When C10H12CuN6S2 (space group P2_1/c) is calculated with r²SCAN+rVV10, the average partial charge on copper by Bader partitioning is 1.18 e, the average partial charge on carbon by Bader partitioning is 0.54 e, the average partial charge on nitrogen by Bader partitioning is -1.36 e, the average partial charge on hydrogen by Bader partitioning is 0.10 e and the average partial charge on sulfur by Bader partitioning is 0.21 e.

We ran r2SCAN meta-GGA on Ca3Mg11 (space group Immm) and found that its average partial charge on calcium by Bader partitioning is 1.30 e and its average partial charge on magnesium by Bader partitioning is -0.35 e.

When Sr2ScAlO5 (space group Ima2) is calculated with r²SCAN with spin–orbit coupling, the band gap Eg including spin-orbit coupling (r2SCAN) is 3.88 eV.

When RbK2PdF6 (space group P2_1/c) is calculated with r2SCAN meta-GGA, the number of electrons in occupied 4p states per Rb atom is 6.0, the barycentre of the filled part of the Rb 4p band referenced to the valence band edge Ev is -9.42 eV, the number of electrons in occupied 3p states per K atom is 6.0, the barycentre of the filled part of the K 3p band referenced to the valence band edge Ev is -12.05 eV, the number of electrons in occupied 4d states per Pd atom is 7.9 and the barycentre of the filled part of the Pd 4d band referenced to the valence band edge Ev is -3.12 eV.

We ran r²SCAN+rVV10 shifted to the HSE06 gap on Ba3Mg2Bi4 (space group C2/m) and found that its computed absorption onset energy minus bandgap is 0.13 eV, its threshold energy for direct absorption of 10 per micrometer is 0.51 eV, its α_direct at λ = 589 nm is 27 per μm and its ideal PCE at 0.5 μm absorber thickness (direct transitions only) is 1.8 %.

We ran r²SCAN+rVV10 on NaTl3Pa2Te6 (space group C2/m) and found that its net magnetization is 0.00 μB/atom.

When HfZrBiAs (space group P-3m1) is calculated with r2SCAN meta-GGA, the density of states at the Fermi energy including spin-orbit interaction is 0.25 per eV per atom.

We ran r2SCAN meta-GGA on Zr3Ni2Ga6 (space group Pmmn) and found that its Zr-4d N(EF) per eV per Zr atom is 0.60, its Ni-3d N(EF) per eV per Ni atom is 0.57, its Ga-4s N(EF) per eV per Ga atom is 0.023 and its Ga-4p N(EF) per eV per Ga atom is 0.15.

When Y4Ir4Ga (space group C2/m) is calculated with r2SCAN meta-GGA, the average partial charge on yttrium by Bader partitioning is 1.69 e, the average partial charge on iridium by Bader partitioning is -1.74 e and the average partial charge on gallium by Bader partitioning is 0.21 e.

We ran r2SCAN meta-GGA on YAu3 (space group P6_3/mmc) and found that its mean atoms-in-molecules (AIM) basin volume for Y is 14.1 Å³ and its mean atoms-in-molecules (AIM) basin volume for Au is 22.1 Å³.

When Fr2PbF8 (space group C2/m) is calculated with r2SCAN meta-GGA, the atomic volume is 29.8 Å³ per atom.

When La6RhTe2 (space group P-62m) is calculated with r²SCAN+rVV10, the net magnetization is 0.07 μB/atom.